{"compound": "O-site vacancy in 1:5 Ga:Zn amorphous oxide (cation atomic ratio)", "system": "simulation cell of 150 atoms, sample ID 6", "method": "DD-PBE0 + transition-state theory with r²SCAN prefactors", "remark": "a learned potential made the glass; not checked against measurements; corrected for the glass's own relaxation", "log10 of the defect's diffusivity in cm²/s (charge +2, at 100 °C)": -18.8, "log10 of the defect's diffusivity in cm²/s (charge +2, at 200 °C)": -15.1, "log10 of the defect's diffusivity in cm²/s (charge +2, at 300 °C)": -12.8, "log10 of the defect's diffusivity in cm²/s (charge +2, at 400 °C)": -11.1}
{"compound": "H interstitial in amorphous In-Ga-Zn-O (In:Ga:Zn = 1:2:1)", "system": "simulation cell of 171 atoms, sample ID 6", "method": "HSE06 (relaxed in HSE06) + transition-state theory with r²SCAN prefactors", "remark": "a learned potential made the glass; the activation energy is too high, to judge by measurements", "log10 of the defect's diffusivity in cm²/s (charge +1, at 100 °C)": -17.8, "log10 of the defect's diffusivity in cm²/s (charge +1, at 200 °C)": -14.4, "log10 of the defect's diffusivity in cm²/s (charge +1, at 300 °C)": -12.2, "log10 of the defect's diffusivity in cm²/s (charge +1, at 400 °C)": -10.6}
{"compound": "interstitial hydrogen in amorphous gallium zinc oxide (Ga:Zn = 5:1)", "system": "simulation cell of 174 atoms, sample ID 5", "method": "HSE06 (relaxed in HSE06) + transition-state theory with r²SCAN prefactors", "remark": "a learned potential made the glass; the activation energy is too high, to judge by measurements", "log10 of the defect's diffusivity in cm²/s (charge +1, at 100 °C)": -17.3, "log10 of the defect's diffusivity in cm²/s (charge +1, at 200 °C)": -14.1, "log10 of the defect's diffusivity in cm²/s (charge +1, at 300 °C)": -12.0, "log10 of the defect's diffusivity in cm²/s (charge +1, at 400 °C)": -10.5}
{"compound": "an O vacancy in amorphous Ga-Zn oxide (Ga:Zn = 1:1)", "system": "162-atom sample no. 7", "method": "HSE06 + transition-state theory with r²SCAN prefactors", "remark": "a learned potential made the glass; not checked against measurements", "log10 of the defect's diffusivity in cm²/s (at 100 °C, Fermi level at the conduction band minimum, with trapping at charge 0)": -27.5, "log10 of the defect's diffusivity in cm²/s (at 200 °C, Fermi level at the conduction band minimum, with trapping at charge 0)": -21.7, "log10 of the defect's diffusivity in cm²/s (at 300 °C, Fermi level at the conduction band minimum, with trapping at charge 0)": -18.0, "log10 of the defect's diffusivity in cm²/s (at 400 °C, Fermi level at the conduction band minimum, with trapping at charge 0)": -15.4}
{"compound": "vacant O site in low-density amorphous InGaZnO4 (mass density 5.24 g/cm³)", "system": "simulation cell of 168 atoms, sample ID 4", "method": "HSE06 + transition-state theory with r²SCAN prefactors", "remark": "a learned potential made the glass; not checked against measurements", "log10 of the defect's diffusivity in cm²/s (charge +2, at 100 °C)": -25.8, "log10 of the defect's diffusivity in cm²/s (charge +2, at 200 °C)": -20.9, "log10 of the defect's diffusivity in cm²/s (charge +2, at 300 °C)": -17.8, "log10 of the defect's diffusivity in cm²/s (charge +2, at 400 °C)": -15.5}
{"compound": "interstitial hydrogen in amorphous gallium zinc oxide (Ga:Zn = 1:2)", "system": "mean value over samples", "method": "HSE06 (relaxed in HSE06) + transition-state theory with r²SCAN prefactors", "remark": "a learned potential made the glass; the activation energy is too high, to judge by measurements", "log10 of the defect's diffusivity in cm²/s (charge +1, at 100 °C)": -19.4, "log10 of the defect's diffusivity in cm²/s (charge +1, at 200 °C)": -15.6, "log10 of the defect's diffusivity in cm²/s (charge +1, at 300 °C)": -13.1, "log10 of the defect's diffusivity in cm²/s (charge +1, at 400 °C)": -11.4}
{"compound": "O-site vacancy in 1:2 In:Ga amorphous oxide (cation atomic ratio)", "system": "simulation cell of 180 atoms, sample ID 8", "method": "DD-PBE0 + transition-state theory with r²SCAN prefactors", "remark": "a learned potential made the glass; not checked against measurements; corrected for the glass's own relaxation; a lower path may be missing", "log10 of the defect's diffusivity in cm²/s (at 100 °C, Fermi level at the conduction band minimum, with trapping at charge 0)": -36.0, "log10 of the defect's diffusivity in cm²/s (at 200 °C, Fermi level at the conduction band minimum, with trapping at charge 0)": -28.5, "log10 of the defect's diffusivity in cm²/s (at 300 °C, Fermi level at the conduction band minimum, with trapping at charge 0)": -23.5, "log10 of the defect's diffusivity in cm²/s (at 400 °C, Fermi level at the conduction band minimum, with trapping at charge 0)": -20.0}
{"compound": "O-vacancy defect in a-In-Ga-Zn-O of metal composition In:Ga:Zn = 10:1:1 (atomic)", "system": "simulation cell of 177 atoms, sample ID 6", "method": "HISS + transition-state theory with r²SCAN prefactors", "remark": "a learned potential made the glass; not checked against measurements; corrected for the glass's own relaxation", "log10 of the defect's diffusivity in cm²/s (charge +2, at 100 °C)": -14.3, "log10 of the defect's diffusivity in cm²/s (charge +2, at 200 °C)": -11.6, "log10 of the defect's diffusivity in cm²/s (charge +2, at 300 °C)": -9.8, "log10 of the defect's diffusivity in cm²/s (charge +2, at 400 °C)": -8.6}